Simulation summary

At the GGA-PBE level, Ca₂Cs₅As₃ in No. 139 shows an energy of formation of -0.5 eV/atom.
According to GGA-PBEsol, Cd substituting for Ag (site 5 of 5) in AuAg12In3 in Pmmm (4.17% Cd) has a density of states within about 0.4 eV of the Fermi level of 0.282 states/eV per atom.
According to vdW-DF-C09, AgAl3 in R-3m (remark: doubtful) has a mean Fermi velocity of 9.848 10⁵ m/s.
At the PBE+D3(BJ) level, scandium substituting for tungsten (ScW) in ordered W₀.₅Mo₀.₅O₂ in No. 187 (on 1 of 4 sublattice sites) shows a lattice constant a of 2.864 Å, a lattice constant c of 9.864 Å, a mean distance from the doped site to its 6 nearest neighbours of 2.111 Å and a change in volume per atom of 1.500 %.
At the SCAN level, phosphorus substituting for carbon (PC) (site 3 of 5) in ordered Sn₀.₂Si₀.₈C in No. 156 (on 1 of 15 sublattice sites) (remark: doubtful) shows a net spin moment of the cell of 0.112 μB and a largest spin moment on one atom of 0.005 μB.
At the PET-OMAD-S (machine-learned potential) level, NbTiCN(112̄0) in No. 160 (6.2 Å thick) shows a surface energy of 3.2 J/m2.
According to PBE+D3, Cd₄ZnMgO₆ in No. 8 (remark: doubtful: the cell isn't fully relaxed) has a hole mass (harmonic mean over directions) of 0.211 m_e and an energy of mixing from MgZn5O6 and MgCd5O6 in the Cm structure of 4.519 meV/atom.
According to HSE06, silicon substituting for antimony (SiSb) in a sheet of BiSbSeTe₂ (on 1 of 4 sublattice sites) (remark: doubtful) has an electron affinity of 4.6 eV.